DFT results

| Compound | Case | Method | Remark | Shortest bond length Co-Co [Å] | Longest bond length Co-Co [Å] | Bond length Co-F (to the adsorbate) [Å] |
|---|---|---|---|---|---|---|
| bare Co(0001) slab | surface Co atom (bonded to 9 Co, and to 2 F of the adsorbate; 0.2 Å above the adsorbate-free surface's top heavy atom) beside reacted NF3 (split into N (on Co) and 3 × F (on Co)), adsorbate coverage of 1.19 per nm² | r2SCAN+rVV10 | other products may be lower | 2.48 | 2.57 | 2.05 |